formula; system; theory; remark; isotropic hyperfine coupling A_iso of the ⁷³Ge nucleus [MHz]; anisotropic ⁷³Ge hyperfine coupling constant b (A∥ = a + 2b) [MHz]
germanium-I; (In_Ge–N_Ge) defect complex, at the measured lattice, charge -1, spin 1/2, about C3v symmetry, nucleus: Ge with 4 Ge at 2.45 to 2.46 Å, 8.27 Å from the atom with the most spin, mean of 6 alike; DFT-HSE06; "the cell is far too small for this state; sensitive to the k-mesh; the isotropic part lacks core polarization"; -13.8; -0.27